When HfTi2ZrO8 (space group Imm2) is calculated with PBEsol, the bulk modulus K is 218 GPa.